Q: What does HSE06 give for Cu3In2AlO6 (C2/m) (remark: doubtful: it includes the strain energy of another functional's geometry)?
A: The formation energy is -1.51 eV atom⁻¹.

Q: What does EV93 give for SbInS3 (R3c)?
A: The mean high-frequency relative permittivity is 9.810 and the isotropically averaged refractive index n(λ → ∞) is 3.132.

Q: What does HISS give for AgRhS2 (R-3m)?
A: The computed VBM–CBM gap is 2.20 eV.

Q: What does r²SCAN give for GaAuBi2 (R3m) (at a pressure of 6 GPa)?
A: The lowest Γ-point phonon frequency excluding acoustic modes (imaginary reported as negative) is 15.99 cm⁻¹.